- one W atom on free-standing pristine monolayer h-BN, at 2% biaxial tension: rev-vdW-DF2 on r2SCAN+rVV10 geometries (remark: the same calculation in r2SCAN+rVV10 missed its lab check; the top is a crossing of two electronic states) energy relative to the free atom (at the transition state for passing through) 3.12 eV